Calculated properties

[HSE06] hydrogen interstitial (H_i) in the vicinity of the bixbyite In2O3(001)–amorphous Al2O3 interface, 7.3 Å into the bixbyite In2O3 from interface 1, bonded to 1 O at charge +1, bonded to 2 In at charge -1 (remark: one site in one model; a metastable level; this method missed its lab check): position of the 0/-1 defect level above the bixbyite In2O3 valence band maximum = 2.26 eV, transition level below conduction band of bixbyite In2O3 (0/-1) = 0.34 eV, (0/-1) charge transition level above the a-Al2O3 VBM = 2.36 eV, (0/-1) charge transition level below the CBM of amorphous Al2O3 = 3.08 eV